Computed values

| Crystal | Symmetry | Theory | Result |
|---|---|---|---|
| TaZn2 | P63/mmc | r2SCAN meta-GGA | elastic constant (C11) 305 GPa; elastic constant (C12) 92.6 GPa; elastic constant (C13) 99.4 GPa; elastic constant (C33) 323 GPa; elastic constant (C44) 102 GPa |
| BaAl2TeO6 | C2/c | r2SCAN meta-GGA | elastic constant (C11) 104 GPa; elastic constant (C12) 48.3 GPa; elastic constant (C13) 45.9 GPa; elastic constant (C22) 74.1 GPa; elastic constant (C23) 36.5 GPa; elastic constant (C33) 202 GPa |
| Sr2RhGe | R3m | r2SCAN+rVV10 | elastic constant (C11) 69.7 GPa; elastic constant (C12) 39.6 GPa; elastic constant (C13) 9.9 GPa; elastic constant (C33) 38.4 GPa; elastic constant (C44) 3.8 GPa; elastic constant (C14) 1.6 GPa |
| C6H6N4O3Pb | P-1, #2 | r2SCAN+rVV10 | elastic constant (C11) 28.0 GPa; elastic constant (C12) 18.6 GPa; elastic constant (C13) 13.7 GPa; elastic constant (C22) 62.3 GPa; elastic constant (C23) 20.5 GPa; elastic constant (C33) 47.3 GPa |